H interstitial in amorphous InGaZnO4 (cooling rate 270 K/ps), 168-atom sample no. 6; HSE06 (relaxed in HSE06) + transition-state theory with r2SCAN prefactors (remark: a learned potential made the glass; the activation energy is too high, to judge by measurements); Arrhenius Ea of defect diffusivity D, charge +1, 100–400 °C 1.31 eV; log10 D0 (cm²/s), q = +1, 100–400 °C -1.9